Calculated properties

* GdTh2B6C3 in P6/mmm: r2SCAN crystallographic density Dx 8.33 g cm⁻³, signed distance to the hull of all other phases (positive above) -19 meV atom⁻¹, energy of cohesion 6.93 eV atom⁻¹, electronic DOS g(EF) 0.21 per eV per atom
* ScFeSi in Pnma: r2SCAN cell volume per atom 15.4 Å^3/atom
* NaGdTiO4 in Pnma: r2SCAN+U formation energy per atom -3.23 eV atom⁻¹
* wolframite indium orthotantalate: r2SCAN crystallographic density Dx 8.24 g cm⁻³, signed distance to the hull of all other phases (positive above) -58 meV atom⁻¹, energy of cohesion 6.25 eV atom⁻¹
* CsSrInTe3 in Cmcm: PBE theoretical electronic band gap 0.88 eV
* antimony(III) oxide fluoride (SbOF) in P21/m: diffusion Monte Carlo on cohesion (with LDA's fixed nodes) DMC atomization energy per atom 3.92 eV atom⁻¹
* Eu2RhPd in P21/m: r2SCAN+U, with Eu²⁺ and U = 5 eV lowest empty 4f level in r2SCAN+U 9.0 eV, r2SCAN+U energy of the highest occupied 4f state -1.2 eV
* HgCH4 in P21/m: r2SCAN+D4 lattice energy UL 42.2 kJ/mol